Task: estimate the r2SCAN result for rhombohedral LiPuNS [R-3m].
Answer: electrons per atom (filled shells, S 3p) 4.9 and band centre from the valence band top (filled shells, S 3p) -2.71 eV

Task: estimate the r2SCAN+rVV10 result for monoclinic Ba6AuP2I3 [C2/m].
Answer: electrons per atom (filled shells, Ba 5p) 6.0, band centre from the Fermi level (filled shells, Ba 5p) -14.40 eV, electrons per atom (filled shells, Au 5d) 9.8, band centre from the Fermi level (filled shells, Au 5d) -4.76 eV, electrons per atom (filled shells, P 3p) 5.0 and band centre from the Fermi level (filled shells, P 3p) -1.96 eV

Q: What does r2SCAN+U give for Ni3Mn2V(PO4)6 [P1]?
A: The electrons per atom (filled shells, Ni 3d) is 8.1, the band centre from the valence band top (filled shells, Ni 3d) is -2.52 eV, the electrons per atom (filled shells, Mn 3d) is 4.9, the band centre from the valence band top (filled shells, Mn 3d) is -3.94 eV, the electrons per atom (filled shells, V 3d) is 2.9 and the band centre from the valence band top (filled shells, V 3d) is -4.84 eV.

Task: estimate the r2SCAN+rVV10 result for RbCe2S4 [Pnma].
Answer: electrons per atom (filled shells, Rb 4p) 6.0, band centre from the Fermi level (filled shells, Rb 4p) -10.58 eV, electrons per atom (filled shells, Ce 5d) 1.9, electrons per atom (filled shells, Ce 4f) 1.1, band centre from the Fermi level (filled shells, Ce 4f) -0.91 eV and electrons per atom (filled shells, S 3p) 4.7

Task: estimate the r2SCAN result for orthorhombic Mn2ZnGa [Pmmn].
Answer: electrons per atom (filled shells, Ga 4p) 3.1 and band centre from the Fermi level (filled shells, Ga 4p) -3.53 eV

Q: What does r2SCAN+rVV10 give for rhombohedral Na3Ce3SnS8 [R-3m]?
A: The electrons per atom (filled shells, Ce 4f) is 1.2 and the band centre from the Fermi level (filled shells, Ce 4f) is -0.44 eV.

Q: What does r2SCAN give for monoclinic K2Cu2NpS4 [C2/m]?
A: The electrons per atom (filled shells, K 3p) is 6.0, the band centre from the valence band top (filled shells, K 3p) is -14.45 eV, the electrons per atom (filled shells, Cu 3d) is 9.7, the band centre from the valence band top (filled shells, Cu 3d) is -2.19 eV, the electrons per atom (filled shells, Np 6d) is 2.4 and the electrons per atom (filled shells, Np 5f) is 4.0.

Task: estimate the r2SCAN+U+rVV10 result for triclinic Ti3AtCl7 [P1].
Answer: electrons per atom (filled shells, Ti 3d) 2.5, band centre from the valence band top (filled shells, Ti 3d) -2.45 eV, electrons per atom (filled shells, At 6p) 5.1, band centre from the valence band top (filled shells, At 6p) -2.67 eV, electrons per atom (filled shells, Cl 3p) 5.5 and band centre from the valence band top (filled shells, Cl 3p) -4.00 eV

Q: What does r2SCAN give for tetragonal LaCu2PuO2S2 [P4mm]?
A: The electrons per atom (filled shells, Pu 6d) is 1.4, the band centre from the valence band top (filled shells, Pu 6d) is -5.03 eV, the electrons per atom (filled shells, Pu 5f) is 5.2, the band centre from the valence band top (filled shells, Pu 5f) is -1.04 eV, the electrons per atom (filled shells, O 2p) is 4.7 and the band centre from the valence band top (filled shells, O 2p) is -4.67 eV.

Q: What does r2SCAN give for tetragonal UCu2Si2 [I4/mmm]?
A: The electrons per atom (filled shells, Si 3p) is 3.0 and the band centre from the Fermi level (filled shells, Si 3p) is -3.64 eV.

Q: What does r2SCAN+rVV10 give for RuOBrCl [Imm2]?
A: The electrons per atom (filled shells, Ru 4d) is 6.3, the band centre from the valence band top (filled shells, Ru 4d) is -3.20 eV, the electrons per atom (filled shells, O 2p) is 4.7, the band centre from the valence band top (filled shells, O 2p) is -4.52 eV, the electrons per atom (filled shells, Br 4p) is 5.1 and the band centre from the valence band top (filled shells, Br 4p) is -3.10 eV.

Q: What does r2SCAN give for triclinic Rb2KHg3F12 [P-1]?
A: The electrons per atom (filled shells, Rb 4p) is 6.0, the band centre from the valence band top (filled shells, Rb 4p) is -7.85 eV, the electrons per atom (filled shells, K 3p) is 6.0, the band centre from the valence band top (filled shells, K 3p) is -10.68 eV, the electrons per atom (filled shells, Hg 5d) is 9.5 and the band centre from the valence band top (filled shells, Hg 5d) is -5.48 eV.

Q: What does r2SCAN+rVV10 give for triclinic KRuBr5 [P-1]?
A: The electrons per atom (filled shells, K 3p) is 6.0, the band centre from the valence band top (filled shells, K 3p) is -12.79 eV, the electrons per atom (filled shells, Ru 4d) is 6.6, the band centre from the valence band top (filled shells, Ru 4d) is -3.04 eV, the electrons per atom (filled shells, Br 4p) is 5.3 and the band centre from the valence band top (filled shells, Br 4p) is -2.36 eV.

Task: estimate the r2SCAN+rVV10 result for monoclinic Na2CePuSe4 [P2/m].
Answer: electrons per atom (filled shells, Ce 5d) 1.8, electrons per atom (filled shells, Ce 4f) 1.2, band centre from the valence band top (filled shells, Ce 4f) -0.26 eV, electrons per atom (filled shells, Pu 6d) 2.0, electrons per atom (filled shells, Pu 5f) 5.3 and band centre from the valence band top (filled shells, Pu 5f) -1.14 eV

Q: What does r2SCAN+rVV10 give for U3TiSb5 [P63/mcm]?
A: The electrons per atom (filled shells, U 6d) is 2.6, the electrons per atom (filled shells, U 5f) is 3.1, the band centre from the Fermi level (filled shells, U 5f) is -0.84 eV, the electrons per atom (filled shells, Ti 3d) is 2.9, the band centre from the Fermi level (filled shells, Ti 3d) is -1.87 eV and the electrons per atom (filled shells, Sb 5s) is 1.5.

Q: What does r2SCAN give for rhombohedral V3PtC [R-3m]?
A: The electrons per atom (filled shells, V 3d) is 3.8, the band centre from the Fermi level (filled shells, V 3d) is -2.28 eV, the electrons per atom (filled shells, Pt 5d) is 8.9, the band centre from the Fermi level (filled shells, Pt 5d) is -3.75 eV, the electrons per atom (filled shells, C 2p) is 3.4 and the band centre from the Fermi level (filled shells, C 2p) is -4.49 eV.

Q: What does r2SCAN give for orthorhombic RbMnOSe [Pmmn]?
A: The electrons per atom (filled shells, Rb 4p) is 6.0, the band centre from the Fermi level (filled shells, Rb 4p) is -11.90 eV, the electrons per atom (filled shells, Mn 3d) is 5.2, the band centre from the Fermi level (filled shells, Mn 3d) is -3.33 eV, the electrons per atom (filled shells, O 2p) is 5.2 and the band centre from the Fermi level (filled shells, O 2p) is -4.75 eV.

Task: estimate the r2SCAN result for Ca4C3S [P-1].
Answer: electrons per atom (filled shells, C 2p) 3.6, electrons per atom (filled shells, S 3p) 5.4 and band centre from the Fermi level (filled shells, S 3p) -4.43 eV

Task: estimate the r2SCAN result for tetragonal HfZr2Fe3 [P4/mmm].
Answer: electrons per atom (filled shells, Hf 5d) 3.1, band centre from the Fermi level (filled shells, Hf 5d) -2.21 eV, electrons per atom (filled shells, Zr 4d) 3.2, band centre from the Fermi level (filled shells, Zr 4d) -2.13 eV, electrons per atom (filled shells, Fe 3d) 6.9 and band centre from the Fermi level (filled shells, Fe 3d) -1.52 eV

Task: estimate the r2SCAN+rVV10 result for monoclinic Tl2MgPaSe4 [P2/m].
Answer: electrons per atom (filled shells, Tl 6s) 1.9, band centre from the valence band top (filled shells, Tl 6s) -5.45 eV, electrons per atom (filled shells, Tl 6p) 0.9, electrons per atom (filled shells, Pa 6d) 2.4, electrons per atom (filled shells, Pa 5f) 1.8 and band centre from the valence band top (filled shells, Pa 5f) -0.99 eV

Q: What does r2SCAN+rVV10 give for Cs2CaYbP2 [P-4m2]?
A: The electrons per atom (filled shells, Yb 4f) is 13.9.

Task: estimate the r2SCAN+rVV10 result for monoclinic Cs8Br4Cl3 [C2/m].
Answer: electrons per atom (filled shells, Cs 5p) 6.0, band centre from the valence band top (filled shells, Cs 5p) -10.51 eV, electrons per atom (filled shells, Br 4p) 5.8, band centre from the valence band top (filled shells, Br 4p) -4.57 eV, electrons per atom (filled shells, Cl 3p) 5.8 and band centre from the valence band top (filled shells, Cl 3p) -4.79 eV

Task: estimate the r2SCAN+rVV10 result for monoclinic Hf3VS8 [C2/m].
Answer: electrons per atom (filled shells, Hf 5d) 2.6, electrons per atom (filled shells, V 3d) 3.5, band centre from the Fermi level (filled shells, V 3d) -2.42 eV, electrons per atom (filled shells, S 3p) 4.5 and band centre from the Fermi level (filled shells, S 3p) -2.58 eV